Computed values

HSE06 (partly with r2SCAN force constants) + T-matrix and Boltzmann transport gives a tungsten-for-germanium substitution (W_Ge) in rutile GeO2 (P4_2/mnm, no. 136) (charge +1, 1 unpaired electron, no free-carrier scattering, 1e20 defects/cm³) (remark: the same calculation in r2SCAN missed its lab check on dopants that give free carriers; leaves out scattering by the defect's spin or reorientation) a mean inverse phonon lifetime at 1.5 THz from the defect mass difference alone of 0.46 ns⁻¹, a mean inverse phonon lifetime at 2 THz from the defect mass difference alone of 1.8 ns⁻¹, a mean inverse phonon lifetime at 3 THz from the defect mass difference alone of 24 ns⁻¹, a mean inverse phonon lifetime at 4 THz from the defect mass difference alone of 130 ns⁻¹, a mean inverse phonon lifetime at 6 THz from the defect mass difference alone of 46 ns⁻¹ and a mean inverse phonon lifetime at 8 THz from the defect mass difference alone of 31 ns⁻¹. HSE06 (partly with r2SCAN force constants) + T-matrix and Boltzmann transport predicts that a scandium-for-gallium substitution (Sc_Ga) in ZnInGaO4 (R3m, no. 160) (ordered model, neutral, 1e20 defects/cm³) (remark: the same calculation in r2SCAN missed its lab check; the real, disordered material conducts heat much less well) has a mean inverse phonon lifetime at 1.5 THz from the defect mass difference alone of 0.061 ns⁻¹. r2SCAN + T-matrix and Boltzmann transport predicts that a silicon-for-zinc substitution (Si_Zn) in zinc-blende ZnSe (charge +2, no free-carrier scattering, 1e20 defects/cm³) (remark: this method missed its lab check on dopants that give free carriers) has a mean inverse phonon lifetime at 0.5 THz from the defect mass difference alone of 0.0057 ns⁻¹, a mean inverse phonon lifetime at 1 THz from the defect mass difference alone of 0.12 ns⁻¹, a mean inverse phonon lifetime at 1.5 THz from the defect mass difference alone of 0.90 ns⁻¹, a mean inverse phonon lifetime at 2 THz from the defect mass difference alone of 6.0 ns⁻¹ and a mean inverse phonon lifetime at 3 THz from the defect mass difference alone of 40 ns⁻¹. r2SCAN + T-matrix and Boltzmann transport predicts that a zirconium-for-magnesium substitution (Zr_Mg) in MgO (Fm-3m, no. 225) (charge +1, 1 unpaired electron, no free-carrier scattering, 1e20 defects/cm³) (remark: this method missed its lab check on dopants that give free carriers; leaves out scattering by the defect's spin or reorientation) has a mean inverse phonon lifetime at 2 THz from the defect mass difference alone of 0.95 ns⁻¹, a mean inverse phonon lifetime at 3 THz from the defect mass difference alone of 8.8 ns⁻¹, a mean inverse phonon lifetime at 4 THz from the defect mass difference alone of 89 ns⁻¹, a mean inverse phonon lifetime at 6 THz from the defect mass difference alone of 110 ns⁻¹, a mean inverse phonon lifetime at 8 THz from the defect mass difference alone of 32 ns⁻¹ and a mean inverse phonon lifetime at 12 THz from the defect mass difference alone of 20 ns⁻¹. HSE06 (partly with r2SCAN force constants) + T-matrix and Boltzmann transport predicts that a platinum-for-zinc substitution (Pt_Zn) in wurtzite ZnO (P6_3mc, no. 186) (charge -1, 1 unpaired electron, Pt relaxed off the site, no free-carrier scattering, 1e20 defects/cm³) (remark: the same calculation in r2SCAN missed its lab check on dopants that give free carriers; leaves out scattering by the defect's spin or reorientation; the longest shear waves are probably too slow) has a mean inverse phonon lifetime at 0.5 THz from the defect mass difference alone of 0.046 ns⁻¹ and a mean inverse phonon lifetime at 1 THz from the defect mass difference alone of 0.90 ns⁻¹. HSE06 (partly with r2SCAN force constants) + T-matrix and Boltzmann transport predicts that F on Te's site in ZnTe (F-43m) (charge +1, F relaxed off the site, no free-carrier scattering, 1e20 defects/cm³) (remark: the same calculation in r2SCAN missed its lab check on dopants that give free carriers) has a mean inverse phonon lifetime at 0.5 THz from the defect mass difference alone of 0.062 ns⁻¹, a mean inverse phonon lifetime at 1 THz from the defect mass difference alone of 1.1 ns⁻¹, a mean inverse phonon lifetime at 1.5 THz from the defect mass difference alone of 7.9 ns⁻¹ and a mean inverse phonon lifetime at 2 THz from the defect mass difference alone of 30 ns⁻¹. PBEsol (partly with r2SCAN force constants) + T-matrix and Boltzmann transport gives a chromium-for-aluminum substitution (Cr_Al) in wurtzite AlN (P6_3mc, no. 186) (neutral, 3 unpaired electrons, 1e20 defects/cm³) (remark: the same calculation in r2SCAN missed its lab check; leaves out scattering by the defect's spin or reorientation; from a small supercell, whose images affect the defect strongly; the force constants are rough; sensitive to a small gap between the defect's levels) a mean inverse phonon lifetime at 2 THz from the defect mass difference alone of 0.13 ns⁻¹, a mean inverse phonon lifetime at 3 THz from the defect mass difference alone of 0.77 ns⁻¹, a mean inverse phonon lifetime at 4 THz from the defect mass difference alone of 3.3 ns⁻¹, a mean inverse phonon lifetime at 6 THz from the defect mass difference alone of 48 ns⁻¹, a mean inverse phonon lifetime at 8 THz from the defect mass difference alone of 42 ns⁻¹ and a mean inverse phonon lifetime at 12 THz from the defect mass difference alone of 33 ns⁻¹. r2SCAN + T-matrix and Boltzmann transport predicts that a gold-for-hafnium substitution (Au_Hf) in monoclinic HfO2 (charge -3, Au relaxed off the site, like an interstitial beside a vacancy, no free-carrier scattering, 1e20 defects/cm³) (remark: this method missed its lab check on dopants that give free carriers; the host's anharmonic force constants fit less well than usual) has a mean inverse phonon lifetime at 1.5 THz from the defect mass difference alone of 0.015 ns⁻¹, a mean inverse phonon lifetime at 2 THz from the defect mass difference alone of 0.061 ns⁻¹, a mean inverse phonon lifetime at 3 THz from the defect mass difference alone of 0.57 ns⁻¹, a mean inverse phonon lifetime at 4 THz from the defect mass difference alone of 1.4 ns⁻¹, a mean inverse phonon lifetime at 6 THz from the defect mass difference alone of 1.7 ns⁻¹ and a mean inverse phonon lifetime at 8 THz from the defect mass difference alone of 0.41 ns⁻¹.